First-principles data

Crystal; Case; Theory; Remark; Removal energy at the easiest site found, with any ligands taken from the surface [eV]
Si(100)-(2×1):H (one H on each dimer atom) after adsorbing 5.1 HF per nm²; removal of one surface atom as SiF3(g), 1.18 nm² cell; r²SCAN+rVV10; "not checked against measurements; a rebuilt layer, which a real surface needn't reach; an upper bound"; 3.15
initially bare rutile TiO2(110) surface at HF coverage of 5.2 nm⁻²; removal of one surface atom as TiF4(g), 1.15 nm² cell; RPBE//r²SCAN+rVV10; "not checked against measurements; a rebuilt layer, which a real surface needn't reach; an upper bound; sensitive to the slab's thickness"; 2.19
F-covered diamond(100) at 11.9 F atoms/nm², starting from the clean (2×1) symmetric-dimer surface; removal of one surface atom as CF(g), 1.01 nm² cell; RPBE//r²SCAN+rVV10; "not checked against measurements; an upper bound; r2SCAN+rVV10's magnetism here may be an artefact"; 7.57
surface obtained by adsorbing 3.4 HBr per nm² on bare a-InGaZnO4; removal of one surface atom as GaBr3(g), 1.16 nm² cell; RPBE//r²SCAN+rVV10; "not checked against measurements; a rebuilt layer, which a real surface needn't reach; an upper bound; one patch of a glass that a learned potential made"; 3.64
4H-SiC(0001), with one H on each top Si atom, after replacing 6.1 H per nm² by F; removal of one surface atom as SiF(g), 0.98 nm² cell; r²SCAN+rVV10; "not checked against measurements; an upper bound; on the hexagonally stacked one of this polytype's two terraces"; 9.66
F-covered Cu(110) at a coverage of 8.4 F atoms/nm², starting from the clean surface; removal of one surface atom as CuF(g), 0.72 nm² cell; RPBE//r²SCAN+rVV10; "not checked against measurements; an upper bound"; 2.41
O-covered Al(110) at a coverage of 13.3 O atoms/nm², starting from the clean surface; removal of one surface atom as Al(g), 0.90 nm² cell; r²SCAN+rVV10; "not checked against measurements; a rebuilt layer, which a real surface needn't reach; an upper bound"; 4.59
Si0.5Ge0.5(100)-(2×1) surface with one H on each dimer atom, after Cl has replaced 0.8 H per nm²; removal of one surface atom as SiCl(g), 1.23 nm² cell; r²SCAN+rVV10; "not checked against measurements; an upper bound; one random arrangement of the alloy"; 5.75
hydroxylated monoclinic ZrO2(-111), with 4.5 bridging OH per nm², after replacing 4.5 OH per nm² by Br; removal of one surface atom as ZrBr4(g), 1.33 nm² cell; RPBE//r²SCAN+rVV10; "not checked against measurements; an upper bound"; 3.10
hydroxylated bixbyite In2O3 (111) slab, 3.4 bridging OH per nm², 2.3 OH per nm² replaced by Cl; removal of one surface atom as InCl3(g), 1.78 nm² cell; r²SCAN+rVV10; "not checked against measurements; an upper bound"; 8.65
initially bare GaN(10-10), after adsorbing 4.1 HCl per nm²; removal of one surface atom as NH3(g), 0.99 nm² cell; HSE06//r²SCAN+rVV10; "not checked against measurements; an upper bound"; 5.84
rearranged form of bare monoclinic HfO2(001), after replacing 2.8 O per nm² by 2 F each; removal of one surface atom as HfF4(g), 1.05 nm² cell; r²SCAN+rVV10; "not checked against measurements; an upper bound"; 6.99
fluorine-modified β-Si3N4(10-10), obtained from the clean surface by replacing 1.5 N/nm² with 3 F apiece; removal of one surface atom as SiF4(g), 1.32 nm² cell; RPBE//r²SCAN+rVV10; "not checked against measurements; a rebuilt layer, which a real surface needn't reach; an upper bound"; 8.15
O-adsorbed Ge(100) (θ = 12.5 O/nm², clean starting surface: p(2×2), buckled dimers); removal of one surface atom as GeO(g), 1.28 nm² cell; RPBE//r²SCAN+rVV10; "not checked against measurements; a rebuilt layer, which a real surface needn't reach; an upper bound"; 1.73
initially clean TiN(100) after adsorption of 1.4 F atoms per nm²; removal of one surface atom as TiF(g), 0.71 nm² cell; rev-vdW-DF2//r²SCAN+rVV10; "not checked against measurements; an upper bound"; 8.04
wurtzite ZnO(0001), hydroxylated (5.6 bridging OH nm⁻²), after HCl uptake of 1.8 nm⁻²; removal of one surface atom as H2O(g), 1.08 nm² cell; r²SCAN+rVV10; "not checked against measurements; a rebuilt layer, which a real surface needn't reach; an upper bound; the polar slab has an unscreened field"; 1.41